DFT results

Rb4Mg2PbSn (#38)
functional: DFT-r2SCAN
distance to the next valence band: 0.19 eV

Sr2YAlS5 (Cmc21)
functional: DFT-r2SCAN
distance to the next valence band: 0.00 eV

Pb2SCl2 (P-3m1)
functional: r2SCAN+rVV10
distance to the next valence band: 1.06 eV

Cu2CdSnSeS3 (#8)
functional: DFT-r2SCAN
distance to the next valence band: 0.00 eV

Er3GaS6 (#36)
functional: DFT-r2SCAN
distance to the next valence band: 0.06 eV

RuO4 (ruthenium tetroxide) (#15)
functional: r2SCAN+rVV10
distance to the next valence band: 0.00 eV

thoreaulite (SnTa2O6)
functional: DFT-r2SCAN
distance to the next valence band: 0.98 eV